Calculated properties

a 5-layer stack of BN in Ab Ca Bc Cb Bc stacking (atomic planes listed from the bottom, A/B/C for anions and a/b/c for cations) was studied in rev-vdW-DF2 with spin-orbit coupling (remark: not checked against measurements), where its vacuum-aligned CBM at M (top-side vacuum reference) equals -1.874 eV, its CBM weight on layer 1 from the bottom equals 31 %, its CBM weight on layer 2 from the bottom equals 34 %, its CBM weight on layer 3 from the bottom equals 23 %, its CBM weight on layer 4 from the bottom equals 10 % and its CBM weight on layer 5 from the bottom equals 2 %. a 5-layer stack of WSe2 in AbA CaC AbA BcB CbC stacking (atomic planes listed from the bottom, A/B/C for anions and a/b/c for cations) was studied in rev-vdW-DF2 with spin-orbit coupling (remark: not checked against measurements), where its CBM at 0.56 of Γ→K vs. vacuum (top surface) equals -4.182 eV, its CBM weight on layer 1 from the bottom equals 14 %, its CBM weight on layer 2 from the bottom equals 42 %, its CBM weight on layer 3 from the bottom equals 30 %, its CBM weight on layer 4 from the bottom equals 12 % and its CBM weight on layer 5 from the bottom equals 2 %.